First-principles data

a single Ga adatom on bare Si(100), with buckled dimers (p(2×2)) | r²SCAN+rVV10 (remark: may depend on the cell and k-mesh) | shortest adatom–Si bond length at the global-minimum site 2.52 Å | z_ad − z_top(clean) at the lowest-energy site 1.15 Å | Bader charge at the preferred adsorption site 0.31 e | Hirshfeld spin moment (absolute value) of the adsorbed atom at its global-minimum adsorption site 0.00 μB